First-principles data

At the PET-OMAD-S (machine-learned potential) level, IrGe2 [Fm-3m] shows a shear modulus (Hill average) of 27.91 GPa, a Young's modulus (Hill average) of 79.15 GPa, an elastic constant C11 of 201.3 GPa, an elastic constant C12 of 140.7 GPa, an elastic constant C44 of 26.42 GPa and a Poisson's ratio (Hill average) of 0.418.
According to MS-B86bl, a scandium substitutional on yttrium in Rh$_{9}$Si$_{2}$Sn$_{3}$Y$_{3}$ [#189] (1 in 6) (remark: doubtful: it includes the strain energy of another functional's geometry) has a substitution energy of 0.1 eV.
At the r²SCAN level, the neutral potassium vacancy in As$_{2}$AuCuK$_{4}$ [#12] (32-atom cell) shows a mean outward shift of the defect site's first shell of neighbours of -0.077 Å and a largest shift of a host atom of 0.694 Å.
At the PET-OMat-S (machine-learned potential) level, the (10-10) surface of Ca$_{3}$CuIn$_{3}$Si$_{2}$ [#189] (18.7 Å film) shows a surface energy of 0.8 J/m².
According to OFR2, CuInNi$_{4}$ [#216] (remark: not the ground state; doubtful) has a density of states within about 0.4 eV of the Fermi level of 0.995 states/eV per atom.
According to HSE06, Ir2Bi2TeS [P21] has a mean distance from Te to its 4 nearest neighbours of 2.666 Å and a mean distance from S to its 4 nearest neighbours of 2.563 Å.
According to PBEsol, the neutral arsenic vacancy (next to 2 Al and 2 In) in AlAs$_{4}$Ga$_{2}$In [#25] (32-atom cell, from the pure elements) has a formation energy of 2.7 eV.
At the HSE06 level, the (10-10) surface of EuMg$_{2}$ [#194] (10.8 Å film) shows a density of states within about 0.2 eV of the Fermi level of 0.614 states/eV per atom, a spin polarisation near the Fermi level of 11.62 % and a largest spin moment on one atom of 7.193 μB.
At the HSE06 level, the (101) surface of Ir$_{4}$Nb$_{5}$Pd [#123] (8.4 Å film) shows a density of states within about 0.2 eV of the Fermi level of 0.572 states/eV per atom.
According to HSE06, Se$_{5}$TaTe$_{3}$W$_{3}$ [#156] has a density of states within about 0.4 eV of the Fermi level of 0.187 states/eV per atom.
At the PBEsol level, a lanthanum substitutional on calcium in C$_{2}$CaMnO$_{6}$ [#148] (1 in 4) shows a net spin moment of the cell of 19 μB and a largest spin moment on one atom of 4.358 μB.
According to AM05, C$_{4}$Hf$_{2}$MoNb [#160] (remark: doubtful: it includes the strain energy of another functional's geometry) has a formation energy of -0.7 eV per atom.